Q: What does HSE give for Hf4RhZn (space group P4/mmm) (ε_biax = +2% in the (001) plane)?
A: The lowest zone-center optical phonon frequency (negative if imaginary) is 57.56 1/cm.

Q: What does GGA-PBEsol give for titanium nickelide (space group Pnma) (remark: doubtful: the average over energy may be far from the value at the Fermi level itself, and can even change the other way)?
A: The density of electronic states g(E) within roughly 0.2 eV on either side of the Fermi level is 0.943 states/eV per atom.

Task: estimate the GGA-PBEsol result for InGa3As4 (space group Pmm2) (+1% biaxial strain in the (010) plane, other dimensions held).
Answer: lowest zone-center optical phonon frequency (negative if imaginary) 54.88 1/cm

Task: estimate the LAK result for IrPd2Zn (space group I4/mmm).
Answer: density of electronic states g(E) within roughly 0.2 eV on either side of the Fermi level 1.131 states/eV per atom and avg. Fermi velocity v_F 2.146 10⁵ m/s